{"compound": "gaseous InCl(OH2)", "system": "name: aquachloroindium", "method": "binary-encounter-Bethe (BEB) theory on Hartree-Fock orbitals with an ωB97M-V threshold", "remark": "not checked against measurements", "maximum total electron ionization cross section σ_max [Å²]": 9.74, "electron energy at the peak of the ionisation cross section [eV]": 74}
{"compound": "gaseous CHCl2I", "system": "name: dichloroiodomethane", "method": "binary-encounter-Bethe (BEB) theory on Hartree-Fock orbitals with an ωB97M-V threshold", "remark": "not checked against measurements", "maximum total electron ionization cross section σ_max [Å²]": 13.1, "electron energy at the peak of the ionisation cross section [eV]": 66}
{"compound": "gaseous SnHI2", "system": "name: hydridodiiodotin", "method": "binary-encounter-Bethe (BEB) theory on Hartree-Fock orbitals with an ωB97M-V threshold", "remark": "not checked against measurements", "maximum total electron ionization cross section σ_max [Å²]": 15.0, "electron energy at the peak of the ionisation cross section [eV]": 52}
{"compound": "gaseous BCl(NH2)2", "system": "name: diaminochloroborane", "method": "binary-encounter-Bethe (BEB) theory on Hartree-Fock orbitals with an ωB97M-V threshold", "remark": "not checked against measurements", "maximum total electron ionization cross section σ_max [Å²]": 9.81, "electron energy at the peak of the ionisation cross section [eV]": 76}
{"compound": "gaseous IF7", "system": "name: iodine heptafluoride", "method": "binary-encounter-Bethe (BEB) theory on Hartree-Fock orbitals with an ωB97M-V threshold", "remark": "not checked against measurements", "maximum total electron ionization cross section σ_max [Å²]": 9.35, "electron energy at the peak of the ionisation cross section [eV]": 128}
{"compound": "gaseous TiCl3(NCO)", "system": "name: trichloro(isocyanato)titanium", "method": "binary-encounter-Bethe (BEB) theory on Hartree-Fock orbitals with an ωB97M-V threshold", "remark": "not checked against measurements; Hartree-Fock's electronic state may differ from DFT's", "maximum total electron ionization cross section σ_max [Å²]": 15.3, "electron energy at the peak of the ionisation cross section [eV]": 80}
{"compound": "gaseous RhCp(SMe2)", "system": "name: (cyclopentadienyl)(dimethyl sulfide)rhodium", "method": "binary-encounter-Bethe (BEB) theory on Hartree-Fock orbitals with an ωB97M-V threshold", "remark": "not checked against measurements; Hartree-Fock's electronic state may differ from DFT's; a ground state's spin is unsure", "maximum total electron ionization cross section σ_max [Å²]": 26.7, "electron energy at the peak of the ionisation cross section [eV]": 72}
{"compound": "gaseous ZrCl3", "system": "name: zirconium trichloride", "method": "binary-encounter-Bethe (BEB) theory on Hartree-Fock orbitals with an ωB97M-V threshold", "remark": "not checked against measurements; Hartree-Fock's electronic state may differ from DFT's", "maximum total electron ionization cross section σ_max [Å²]": 13.1, "electron energy at the peak of the ionisation cross section [eV]": 70}